DFT-LDA predicts that Ga1 In1 O3 (R3c, No. 161) (remark: doubtful: it includes the strain energy of another functional's geometry) has an energy of mixing ΔE_mix (reference states: In2O3 and Ga2O3, both in space group R-3c) of 16.42 meV per atom.

DFT (PBE) gives ordered In1.5Ga0.5O3 (R3, No. 146) (remark: doubtful: it includes the strain energy of another functional's geometry) an energy of mixing ΔE_mix (reference states: In2O3 and Ga2O3, both in space group R-3c) of 20.08 meV per atom.